We ran SevenNet-0 (machine-learned potential) on the (100) surface of MoGeSi in No. 107 (thickness t = 8.1 Å) and found that its surface energy is 1.34 J/m². When the (010) surface of Ca2PbO4 (calcium plumbate) in No. 55 (thickness t = 4.9 Å) is calculated with PBE (remark: doubtful: it includes the strain energy of another functional's geometry), the surface energy is 1.21 J/m².